Calculated properties

TcKPO5 (No. 5); hybrid DFT (HSE06); calculated Eg^dir 2.84 eV; density 3.91 g/cm3; energy above the convex hull of competing phases 80 meV atom⁻¹
Bi2Se2S(100) surface (No. 62); r2SCAN+rVV10; ionization potential 5.6 eV
ScAgS2(112) surface (No. 5); DFT (r2SCAN); surface energy γ 0.5 J m-2
Zr4Y4O5N4I6 (No. 115); r2SCAN+rVV10; compression modulus 43 GPa